Calculated properties

When B2NSb (space group Cmm2) is calculated with optB88-vdW, the density of states within about 0.2 eV of the Fermi energy is 0.175 states/eV per atom and the avg. Fermi velocity vF is 4.358 10⁵ m/s.
When Hf4 Pt1 Si3 (space group Pm, monoclinic) is calculated with PBEsol, the density of states within about 0.2 eV of the Fermi energy is 0.585 states/eV per atom.
We ran PET-MAD-S 1.6+D3(BJ) (machine-learned potential) on Ca4ZnO5 (space group I4/mmm) (+3% uniaxial strain along [001]) and found that its mean atomic volume is 13 Å3/atom.
When PtCoSi4 (space group R-3m) (at 10 GPa) is calculated with r2SCAN, the mean atomic volume is 13 Å3/atom.